Si migration by the vacancy mechanism in Nb2N (P-31m) (on Nb's site, paired with a vacancy of Nb) was studied in r2SCAN (remark: not checked against measurements), where its binding energy of the solute–vacancy pair (positive values mean binding) equals 0.95 eV. a free pair of neutral manganese atoms (lowest electronic state found, unrestricted calculation) was studied in scalar-relativistic MP2 (remark: less sure, as one determinant describes the pair poorly; unlike r2SCAN's), where its N$_{α}$ − N$_{β}$ at R = 2.4 Å equals 12. The Mg-vacancy pair ($\mathrm{Mg_{In}}$–$\mathrm{V_{In}}$) in bixbyite In$_{2}$O$_{3}$ (#206) (charge -1, spin 1/2, on the In site with 6 O at a mean 2.18 Å and the In site with 6 O at a mean 2.19 Å, about C1 symmetry, nucleus: In with 6 O at 2.14 to 2.42 Å, 3.28 Å from the atom with the most spin) was studied in PBEsol on HSE06 geometries, where its indium-115 quadrupole coupling constant eQV_zz/h equals 191 MHz and its Voronoi spin population of the atom equals -0.001 electrons. CsCl-type RhAl(110) with an ordered adlayer of one O atom per primitive surface cell (1×1 lateral periodicity) was studied in r2SCAN (remark: the layer's order was imposed), where its average interfacial Al-O bond length (added atoms to substrate) equals 1.77 angstrom and its average interfacial Rh-O bond length (added atoms to substrate) equals 2.20 angstrom.